Ba2YInSe5 [Cmc2_1, no. 36] by r2SCAN+rVV10 and r2SCAN => max. thickness-shear k² 0.7 %, maximum clamped-film piezoelectric constant e31,f 0.24 C/m², highest figure of merit for piezoelectric energy harvesting 0.5 GPa
SnSbBS4 [P2_1, no. 4] by r2SCAN+rVV10 and r2SCAN => max. thickness-shear k² 2.0 %, maximum clamped-film piezoelectric constant e31,f 0.62 C/m², highest figure of merit for piezoelectric energy harvesting 0.87 GPa
RbIO3 [R3m, no. 160] by DFT-r2SCAN => max. thickness-shear k² 28.3 %, maximum clamped-film piezoelectric constant e31,f 0.28 C/m², highest figure of merit for piezoelectric energy harvesting 0.81 GPa
AgAlSnSe4 [I-4, no. 82] by r2SCAN+rVV10 and r2SCAN => max. thickness-shear k² 2.2 %, maximum clamped-film piezoelectric constant e31,f 0.22 C/m², highest figure of merit for piezoelectric energy harvesting 0.57 GPa
SrCa3Hf4O12 [Pm, no. 6] by DFT-r2SCAN => max. thickness-shear k² 0.2 %, maximum clamped-film piezoelectric constant e31,f 0.30 C/m², highest figure of merit for piezoelectric energy harvesting 0.36 GPa
BaSnS2 [Pm] by r2SCAN+rVV10 and r2SCAN => max. thickness-shear k² 4.3 %, maximum clamped-film piezoelectric constant e31,f 0.48 C/m², highest figure of merit for piezoelectric energy harvesting 1.8 GPa
BiTeO4 [C2, no. 5] by DFT-r2SCAN => max. thickness-shear k² 36.5 %, maximum clamped-film piezoelectric constant e31,f 3.73 C/m², highest figure of merit for piezoelectric energy harvesting 22.5 GPa
Cu2ZnSiTe2S2 [C2] by DFT-r2SCAN => max. thickness-shear k² 0.1 %, maximum clamped-film piezoelectric constant e31,f 0.07 C/m², highest figure of merit for piezoelectric energy harvesting 0.1 GPa
Sr3Gd4O9 [R3] by r2SCAN and HSE06 => max. thickness-shear k² 1.3 %, maximum clamped-film piezoelectric constant e31,f 0.31 C/m², highest figure of merit for piezoelectric energy harvesting 0.6 GPa
BaLaMnNbO6 [P1, no. 1] by r2SCAN+U and HSE06 => max. thickness-shear k² 3.0 %, maximum clamped-film piezoelectric constant e31,f 0.84 C/m², highest figure of merit for piezoelectric energy harvesting 2.2 GPa
Y2VO4(AsO4) [I-4m2, no. 119] by DFT-r2SCAN => max. thickness-shear k² 0.5 %, maximum clamped-film piezoelectric constant e31,f 0.20 C/m², highest figure of merit for piezoelectric energy harvesting 0.44 GPa
SmMg2H7 [P4_12_12, no. 92] by DFT-r2SCAN => max. thickness-shear k² 0.0 %, maximum clamped-film piezoelectric constant e31,f 0.03 C/m², highest figure of merit for piezoelectric energy harvesting 0 GPa